Zr3Al (L12) at Al richness 1; VASP (PBEsol); {100} facet exposure percentage 39.2 %; spread of the work function Φ 215 meV; avg. surface stress 1.60 N/m
ScCo (B2) with Co richness of 0.3; VASP (PBEsol); {100} facet exposure percentage 62.7 %; average work function 3.31 eV; avg. surface stress 0.773 N/m
AuIn2 (C1) at In richness 0.8; our DFT code (PBE, five facets); {100} facet exposure percentage 5.92 %; average work function 3.97 eV; spread of the work function Φ 47 meV; avg. surface stress 0.336 N/m
TiRe (B2) with Re richness of 0.3; PBE surface energies in the Wulff construction; {100} facet exposure percentage 90.5 %
Pd3Hf (L12) at Hf richness 0.84; our DFT code (PBE, five facets); {100} facet exposure percentage 10.3 %; surface share of the most exposed facets 77.5 %; spread of the work function Φ 339 meV; avg. surface stress 1.74 N/m
L1_2-Ga3Sc (Sc richness = 0.8); our DFT code (PBE, five facets); {100} facet exposure percentage 14.0 %; surface share of the most exposed facets 86.0 %; average work function 4.07 eV; avg. surface stress 2.17 N/m